Q: What does HISS give for zinc substituting for hafnium near the interface of amorphous HfO2 on amorphous InGaZn4O7 (d = 1.1 Å from interface 2 (a-HfO2 side), 6-coordinated by O, E_F = E_V of a-InGaZn4O7, reservoirs hcp Zn and hcp Hf) (remark: one site in one model; not converged with the cell's size; a hybrid's energy for a metal is a doubtful reference; not checked against measurements)?
A: The defect formation energy in charge state -2 is 12.82 eV.

Q: What does RPBE//rev-vdW-DF2 give for the OH/RhAl(110) adsorption system (Al/Rh-terminated, 5.9 Al(CH3)/nm² preadsorbed) (slab area 1.01 × 10⁻¹⁴ cm² per cell) (remark: the same calculation in rev-vdW-DF2 missed its lab check on clean surfaces; the surface itself rearranges)?
A: The formation energy relative to H2O(g) and H2(g) is -0.18 eV and the weakening of adsorption relative to the clean surface (positive if weaker) is 0.00 eV.

Q: What does HISS give for an O vacancy near the interface of amorphous La2O3 on amorphous SiO2 (4.4 Å into the amorphous SiO2 from interface 1, at a site bonded to 2 Si, Fermi level at the VBM of amorphous La2O3, against O2 molecules) (remark: one site in one model; includes a wider rearrangement of the stack; not converged with the cell's size; an unsure charge correction; not checked against measurements)?
A: The defect formation energy in charge state +2 is 0.17 eV and the defect formation energy in charge state +1 is 2.75 eV.

Q: What does HISS give for C_i near SiO2/4H-SiC on the polar (0001) and (0001̄) faces (model 3) (1.9 Å into the 4H-SiC from interface 1, the Si face, (0001), of 4H-SiC against SiO2, bonded to 1 C + 2 Si at charge +2, bonded to 4 Si at charge -2, Fermi level at the VBM of 4H-SiC, against graphite) (remark: one site in one model; its depth differs with its charge; not checked against measurements)?
A: The defect formation energy in charge state +2 is 3.58 eV and the defect formation energy in charge state +1 is 4.35 eV.

Q: What does HSE06 hybrid DFT give for an As vacancy near the interface of pseudomorphic Al0.25Ga0.75As on GaAs(001) (6.4 Å into the GaAs from interface 1, at a site bonded to 4 Ga, Fermi level at the VBM of GaAs, against grey As) (remark: one site in one model; not checked against measurements)?
A: The defect formation energy in charge state +3 is 3.14 eV, the defect formation energy in charge state +2 is 3.23 eV, the defect formation energy in charge state +1 is 3.01 eV, the defect formation energy in charge state 0 is 3.76 eV and the defect formation energy in charge state -1 is 4.36 eV.

Q: What does HISS give for V_O defect in the interface region of HfO2 on GaN(0001) (interface 2, GaN (000-1) (N face)/amorphous HfO2, d = 1.5 Å into the HfO2, site bonded to 3 Hf atoms, Fermi level at the VBM of GaN, against O2 molecules) (remark: one site in one model; a nearby site is lower; a lower state of another sort isn't counted; the defect moves or rebonds away from this site; a lower structure may be missing; not checked against measurements)?
A: The defect formation energy in charge state +2 is 3.15 eV.

Task: estimate the rev-vdW-DF2 result for adsorbed CH2CHC on Si/Ti-terminated Ti5Si3(0001) (remark: this method missed its lab check; the program warned about an electronic state).
Answer: formation energy relative to CH4(g) and H2(g) 2.04 eV

Task: estimate the rev-vdW-DF2 result for CH3CH2O on CO-precovered Mo(110) (10.7 CO/nm²) (slab area 1.12 × 10⁻¹⁴ cm² per cell) (remark: this method missed its lab check on clean surfaces).
Answer: ΔE_form with CH4, H2O and H2 gases as the energy reference 0.66 eV and weakening of adsorption relative to the clean surface (positive if weaker) 0.82 eV

Q: What does HISS give for a Si vacancy near the interface of SiO2 on Si0.75Ge0.25(110) strained to Si (0.8 Å into the Si0.75Ge0.25 from interface 2, at a site bonded to 1 O + 3 Si, Fermi level at the VBM of Si0.75Ge0.25, against Si) (remark: one site in one model; includes a wider rearrangement of the stack; its rebonding leaves an atom further out short of a bond; not checked against measurements)?
A: The defect formation energy in charge state +1 is 3.31 eV.

Task: estimate the optB88-vdW//rev-vdW-DF2 result for the CH3C–NiSi(010) adsorption system (nickel/silicon surface termination, Miller indices in the b < a < c setting) (remark: the same calculation in rev-vdW-DF2 missed its lab check).
Answer: formation energy relative to CH4(g) and H2(g) 1.42 eV

Q: What does optB88-vdW//rev-vdW-DF2 give for adsorbed OH on the Ni-terminated δ-phase Ni2Si(100) slab (lattice parameters b < a < c) with a preadsorbed Si coverage of 15.3 nm⁻² (slab area 1.05 × 10⁻¹⁴ cm² per cell) (remark: the same calculation in rev-vdW-DF2 missed its lab check on clean surfaces)?
A: The formation energy relative to H2O(g) and H2(g) is -1.19 eV and the weakening of adsorption relative to the clean surface (positive if weaker) is -0.49 eV.

Q: What does r2SCAN meta-GGA give for zinc substituting for silicon near the interface of amorphous SiO2 on amorphous InGaZnO4 (0.5 Å into the amorphous SiO2 from interface 2, at a site bonded to 4 O, Fermi level at the VBM of amorphous InGaZnO4, against hcp Zn and Si) (remark: one site in one model; includes a wider rearrangement of the stack; not checked against measurements)?
A: The defect formation energy in charge state 0 is 7.65 eV.

Q: What does HISS give for near-interface V_Al, SiO2 on the polar faces of Al0.25Ga0.75N (3.1 Å into the Al0.25Ga0.75N from interface 1, the metal face, (0001), of Al0.25Ga0.75N against SiO2, at a site bonded to 4 N, Fermi level at the VBM of Al0.25Ga0.75N, against fcc Al) (remark: one site in one model; a broken-symmetry spin state; a hybrid's energy for a metal is a doubtful reference; not checked against measurements)?
A: The defect formation energy in charge state +1 is 7.86 eV.

Q: What does r²SCAN+rVV10//rev-vdW-DF2 give for Si(CH3)2(OC(CF3)(CHC(CF3)(O))) on Cu(111) (remark: the same calculation in rev-vdW-DF2 missed its lab check)?
A: The formation energy w.r.t. CH4(g), SiH4(g), H2O(g), HF(g) and H2(g) is 9.02 eV.

Q: What does RPBE//rev-vdW-DF2 give for Al(CH3)2/Al-terminated RuAl(100) with an Cl precoverage of 5.6 nm⁻² (slab area 1.07 × 10⁻¹⁴ cm² per cell) (remark: the same calculation in rev-vdW-DF2 missed its lab check on clean surfaces; the search may have missed a lower arrangement of the layer)?
A: The formation energy relative to Al(s), CH4(g) and H2(g) is 0.86 eV and the weakening of adsorption relative to the clean surface (positive if weaker) is -0.59 eV.

Task: estimate the r2SCAN meta-GGA result for V_O defect in the interface region of SiO2 on GaN(1-100) (3.9 Å inside amorphous SiO2 from interface 1, site coordinated by 2 Si, Fermi level at the valence band maximum of GaN, relative to O2 molecules) (remark: one site in one model; not checked against measurements).
Answer: defect formation energy in charge state +2 4.43 eV, defect formation energy in charge state +1 5.24 eV and defect formation energy in charge state 0 5.15 eV

Q: What does r²SCAN+rVV10//rev-vdW-DF2 give for H/WSi2(112) (tetragonal, Si termination, W precoverage 18.5 nm⁻²) (slab area 1.24 × 10⁻¹⁴ cm² per cell) (remark: the same calculation in rev-vdW-DF2 missed its lab check on clean surfaces; the layer is metastable)?
A: The H2(g)-referenced formation energy is -1.12 eV and the weakening of adsorption relative to the clean surface (positive if weaker) is -0.44 eV.

Q: What does optB88-vdW//rev-vdW-DF2 give for EtCp adsorbed on Si-terminated NiSi2(111) precovered with 13.0 Si per nm² (slab area 1.15 × 10⁻¹⁴ cm² per cell) (remark: the same calculation in rev-vdW-DF2 missed its lab check on clean surfaces)?
A: The formation energy relative to CH4(g) and H2(g) is 5.83 eV and the weakening of adsorption relative to the clean surface (positive if weaker) is -0.19 eV.

Q: What does RPBE//rev-vdW-DF2 give for Zr(CH3O)(MeCp)(CH3) adsorbed on Al-terminated D023-ZrAl3(110) (remark: the same calculation in rev-vdW-DF2 missed its lab check)?
A: The formation energy referenced to solid Zr and gas-phase CH4, H2O and H2 is 6.41 eV.

Q: What does RPBE//rev-vdW-DF2 give for Al(iPr-amd) adsorbed on Al/Cu-terminated η2-CuAl(001) (axes b < c < a) (iPr-amd: N,N'-diisopropylacetamidinate) (remark: the same calculation in rev-vdW-DF2 missed its lab check)?
A: The formation energy referenced to solid Al and gas-phase CH4, NH3 and H2 is 8.22 eV.

Task: estimate the rev-vdW-DF2 result for Rh(100) with adsorbed CHCCHCH(O)CC (remark: this method missed its lab check).
Answer: ΔE_form with CH4, H2O and H2 gases as the energy reference 6.51 eV

Task: estimate the rev-vdW-DF2 result for CH3C(CH3)NCHCH adspecies on the Al termination of NiAl(100) (remark: this method missed its lab check).
Answer: ΔE_form with CH4, NH3 and H2 gases as the energy reference 3.27 eV

Task: estimate the optB88-vdW//rev-vdW-DF2 result for CH2 adsorbed on Ru(0001) precovered with 1.3 PhEt per nm² (1.59 nm² cell, PhEt: ethylbenzene) (remark: the same calculation in rev-vdW-DF2 missed its lab check on clean surfaces).
Answer: formation energy relative to CH4(g) and H2(g) 0.55 eV

Task: estimate the HSE06 (relaxed in HSE06) result for O interstitial in an amorphous In-Zn mixed oxide (In:Zn = 5:1 by moles of metal) (site that relaxes to a peroxide ion in charge state 0, with one O bonded to In at 2.26 and 2.33 Å and the second O to Zn at 2.06 Å and In at 2.29 and 2.36 Å, E_F = E_CBM, μ referenced to ½O2) (remark: a learned potential made the glass; not checked against measurements, and a related check on crystals missed; one site in one model; includes a lasting rearrangement of the glass).
Answer: formation energy in charge state -2 -0.74 eV

Task: estimate the HISS result for O_i near the Al2O3/In0.5Ga0.5As(001) interface with As termination (0.4 Å into the In0.5Ga0.5As from interface 1, the upper As-terminated (001) face of In0.5Ga0.5As against Al2O3, bonded to 3 Al at charge 0, bonded to 3 Al at charge -2, Fermi level at the VBM of In0.5Ga0.5As, against O2 molecules) (remark: one site in one model; the defect moves or rebonds away from this site; its depth differs with its charge; not checked against measurements).
Answer: defect formation energy in charge state -1 -3.90 eV and defect formation energy in charge state -2 -3.14 eV

Q: What does rev-vdW-DF2 give for C2 adsorbed on Al/Ir-terminated IrAl(110) precovered with 15.6 Al per nm² (1.02 nm² cell) (remark: this method missed its lab check on clean surfaces; the surface itself rearranges)?
A: The formation energy relative to CH4(g) and H2(g) is 4.31 eV and the weakening of adsorption relative to the clean surface (positive if weaker) is 0.80 eV.

Q: What does r2SCAN meta-GGA give for F on O's site in amorphous In-Ga-Zn oxide (In:Ga:Zn = 10:1:1) (at an O site originally bonded to In at 2.09 Å, In at 2.15 Å, In at 2.26 Å, In at 2.42 Å, Fermi level at the conduction band minimum, against ½F2 and ½O2) (remark: a learned potential made the glass; not checked against measurements; one site in one model; in a larger cell the conduction band may take its electrons; the ion has left its site, so it's more like an interstitial near a neutral vacancy)?
A: The formation energy in charge state -1 is 0.67 eV.

Task: estimate the r2SCAN meta-GGA result for a Si vacancy near the interface of Al2O3 on Si(001) (4.6 Å into the Si from interface 2, the lower (001) face of Si against Al2O3, at a site bonded to 4 Si, Fermi level at the VBM of Si, against Si) (remark: one site in one model; a nearby site is lower; a lower state of another sort isn't counted; not checked against measurements).
Answer: defect formation energy in charge state -1 4.16 eV

Task: estimate the HISS result for N on O's site near the interface of amorphous Al2O3 on amorphous InGaZn4O7 (0.8 Å into the amorphous Al2O3 from interface 1, at a site bonded to 2 Al + 1 Zn, Fermi level at the VBM of amorphous InGaZn4O7, against N2 molecules and O2 molecules) (remark: one site in one model; not checked against measurements).
Answer: defect formation energy in charge state +1 4.25 eV, defect formation energy in charge state 0 4.95 eV and defect formation energy in charge state -1 7.86 eV

Q: What does HSE06 hybrid DFT give for Al on Si's site near the interface of Si3N4 on the polar faces of Al0.25Ga0.75N (0.8 Å into the amorphous Si3N4 from interface 2, the N face, (000-1), of Al0.25Ga0.75N against Si3N4, at a site bonded to 4 N, Fermi level at the VBM of Al0.25Ga0.75N, against fcc Al and Si) (remark: one site in one model; a hybrid's energy for a metal is a doubtful reference; not checked against measurements)?
A: The defect formation energy in charge state 0 is 1.48 eV and the defect formation energy in charge state -1 is 2.51 eV.

Task: estimate the r2SCAN meta-GGA result for a single F-for-O substitution in an amorphous InGaZnO4 model obtained by cooling at 270 K ps⁻¹ (where the host O had bonds of 1.80 Å to Ga and 2.16 and 2.17 Å to In, Fermi level at the bottom of the conduction band, with respect to 1/2 F2 and 1/2 O2) (remark: a learned potential made the glass; not checked against measurements; one site in one model; includes a lasting rearrangement of the glass).
Answer: formation energy in charge state +1 -1.13 eV

Q: What does optB88-vdW//rev-vdW-DF2 give for atomic H adsorbed on Al-terminated γ-TiAl(110) precovered with 8.8 H per nm² (slab area 1.37 × 10⁻¹⁴ cm² per cell) (remark: the same calculation in rev-vdW-DF2 missed its lab check on clean surfaces)?
A: The H2(g)-referenced formation energy is -0.25 eV and the weakening of adsorption relative to the clean surface (positive if weaker) is 0.30 eV.